{"formula": "reaction Ni(CH2CHCH2)Cp(g) + 2 Al(CH3)3(g) → NiAl(s) + 1/8 Al(CH3)2Cp(g) + 7/8 Al(CH2CHCH2)(CH3)2(g) + CpH(g) + 15/8 C2H4(g) + 7/4 H2(g)", "xc": "r2SCAN+rVV10//rev-vdW-DF2", "remark": "this method missed its lab check, putting depositions too far uphill", "electronic reaction energy [eV]": 0.46, "reaction free energy with each gas at 1 bar (200 °C) [eV]": -1.07, "reaction free energy with each gas at 1 bar (300 °C) [eV]": -1.34, "reaction free energy with each gas at 1 bar (400 °C) [eV]": -1.60}
{"formula": "rutile GeO2 (P42/mnm) with W on 6.25% of the Ge sites (2.2×10²¹ cm⁻³)", "case": "periodic array of neutral dopants, at the undoped r2SCAN lattice, site symmetry mmm, no spin-orbit coupling", "xc": "r²SCAN", "remark": "not checked against measurements; another form is close in energy, and other methods may prefer it; dopant states pin the Fermi level, so the carrier count is an estimate", "mean energy of the second-lowest majority-spin W d level in the conduction band (above the valence band edge) [eV]": 3.70, "bottom of the second-lowest majority-spin W d level in the conduction band (above the valence band edge) [eV]": 3.65, "top of the second-lowest majority-spin W d level in the conduction band (above the valence band edge) [eV]": 3.75, "filling of the second-lowest majority-spin W d level in the conduction band [%]": 0.0, "share on W of the second-lowest majority-spin W d level in the conduction band [%]": 76}
{"formula": "interstitial H in amorphous In-Sn-Zn oxide (In:Sn:Zn = 4:1:1)", "case": "150-atom sample no. 1", "xc": "r²SCAN", "remark": "a learned potential made the glass; the activation energy is too high, to judge by measurements on In-Ga-Zn oxides", "long-range migration barrier from the deepest site (charge +1) [eV]": 1.19}
{"formula": "o-HfO2", "sg": "Pca2_1", "case": "V_O-H_i pair, charge -3, at a 3-fold site of O, C1 symmetry, local vibrational mode: the 2nd highest of 3", "xc": "HSE06 at r2SCAN's lattice", "remark": "the structure may be metastable in r2SCAN", "harmonic wavenumber [cm-1]": 1206}
{"formula": "2H-AlN", "case": "Hf_Al, total magnetic moment 1 μB for q = 0 and 2 μB for q = -1", "xc": "HISS", "remark": "the spin is unsure; such barriers missed their lab check, and real ones can be far lower", "classical capture barrier from the configuration-coordinate curves (electron capture at charge 0) [eV]": 0.02, "Marcus capture barrier (electron capture at charge 0) [eV]": 0.03}
{"formula": "elementary step Ru(CH2CHCHCH2)(CO)3* → Ru(CH2CHCHCH)(CO)3* + H* on CO-covered Ru(0001) with 7.5 preadsorbed CO per nm²", "case": "lateral cell area: 1.59 nm²", "xc": "rev-vdW-DF2", "remark": "this method missed its lab check on clean surfaces' barriers; it binds differently on the clean surface", "energy of the transition state less that on the clean surface, both relative to the gas [eV]": 1.66}
{"formula": "Si/graphene (single atom, free-standing sheet, C₆-ring vacancy with its 6 edge atoms replaced by O)", "xc": "rev-vdW-DF2 on r2SCAN+rVV10 geometries", "remark": "r2SCAN+rVV10 missed the one such barrier measured; bonds of the sheet break open; partly strain, at r2SCAN+rVV10's lattice constant", "energy relative to the free atom (at the transition state for passing through) [eV]": 0.13, "energy relative to an adatom on the pristine sheet (at the transition state for passing through) [eV]": 0.82}
{"formula": "diamond(111), with one H on each top C atom", "case": "C atom (in C2H5Zn; bonded to 3 H and C) of the adsorbed product of the step C-H* + ZnEt2 → C-ZnEt* + C2H6, coverage 1.14 per nm²", "xc": "r2SCAN ΔSCF on r2SCAN+rVV10 geometries", "remark": "not checked against measurements; the product may have lower forms", "core-level C 1s binding-energy shift (relative to C bonded to 3 H and C in gaseous ZnEt2) [eV]": -1.33, "initial-state part of the C 1s shift (relative to C bonded to 3 H and C in gaseous ZnEt2) [eV]": -0.18, "final-state (screening) part of the C 1s shift (relative to C bonded to 3 H and C in gaseous ZnEt2) [eV]": -1.15}
{"formula": "wurtzite GaN", "sg": "P63mc", "case": "P on N's site next to interstitial Ga, in its lowest form at each charge", "xc": "HSE", "remark": "not checked against measurements", "change in formation energy at a hydrostatic volume change of -1.5% (charge +1, Fermi level at the valence band top) [meV]": 616, "change in formation energy at a hydrostatic volume change of +1.5% (charge +1, Fermi level at the valence band top) [meV]": -598, "change in formation energy at -2% biaxial strain in the (001) plane (charge +1, Fermi level at the valence band top) [meV]": 820, "change in formation energy at +2% biaxial strain in the (001) plane (charge +1, Fermi level at the valence band top) [meV]": -712, "change in formation energy at -1% strain under uniaxial stress along [100] in the most favourable orientation (charge +1, Fermi level at the valence band top) [meV]": 121, "change in formation energy at +1% strain under uniaxial stress along [100] in the most favourable orientation (charge +1, Fermi level at the valence band top) [meV]": -165}
{"formula": "amorphous InGaO_x (In/Ga = 3/1)", "case": "O atom (bonded to 2 In and 1 Ga; 3.23 Å from the defect) at an O vacancy holding one H (charge -1; as H on metal; the missing O was bonded to 2 In and 2 Ga; nearest metals Ga at 1.8 Å, In at 2.3 Å, In at 2.6 Å, Ga at 3.4 Å and Ga at 3.5 Å)", "xc": "HSE06 on r2SCAN geometries", "remark": "such values missed their lab check; a learned potential made the glass; the structure isn't a minimum in HSE06; it may ionize in a larger cell; metals trap two of the electrons, and in HSE06 such forms are almost never as stable as charge +1; includes a lasting rearrangement of the glass", "quadrupole coupling C_Q of ¹⁷O [MHz]": 6.66}
{"formula": "SiH2Cl2 adsorbed on hydroxylated tetragonal SrTiO3(001), SrO-ended, with 3.3 OH that bridge two Sr and 3.3 lattice OH per nm²", "case": "coverage 0.83 per nm², reacted: split into SiH2Cl (on O and Sr) and Cl (on Sr), 1 Si-Cl bond opened", "xc": "ωB97M-V//r2SCAN+rVV10", "remark": "not checked against measurements; the real surface's reconstruction is left out; the surface is metastable, as it has a lower form; other products may be lower", "reactive adsorption energy from the gas (negative if exothermic) [eV]": -2.73}
{"formula": "H/Si(110) (H-capped everywhere but the reacting site)", "case": "band of the Ge-H stretch of GeH bonded to Ge and two Si (one mode per cell) at the reacting site after the step SiH3CH3(g) → SiH2CH3* + H* (at two bonded surface atoms (bare Ge and bare Ge)), A_cell = 1.3 nm²", "xc": "rev-vdW-DF2", "remark": "not checked against measurements; the product may have lower forms", "infrared intensity (per cell, field normal to the surface) [km/mol]": 13}